Simulation summary

r²SCAN run on PbHg4Se5 (Imm2) finished: volume = 31 Å³ per atom
r²SCAN run on rhombohedral Ba₂PdGa (R3m, No. 160) (remark: without LO-TO splitting) finished: highest zone-center phonon frequency = 157 cm⁻¹